DFT results

PdMoNb (space group P4/nmm) by PET-OMAD-S (machine-learned potential) (remark: without LO-TO splitting) → top zone-centre optical mode 242 cm-1
PbNiF$_{6}$ (space group R$\bar{3}$) by r2SCAN (remark: without LO-TO splitting) → top zone-centre optical mode 493 cm-1